Computed values

amorphous InGaZnO4, O atom (neighbours Ga at 1.88 Å (which has 4 O), Zn at 2.04 Å (4 O), Zn at 2.04 Å (5 O), In at 2.14 Å (5 O)), undefected host, quenched structure no. 6, broadening width 1 eV, energies corrected to reproduce the experimental peak in ZnO / r2SCAN with half a core hole (remark: such values missed their lab check; a learned potential made the glass) / energy position of peak 5 of 5 in the O K-edge X-ray absorption near-edge structure 544.5 eV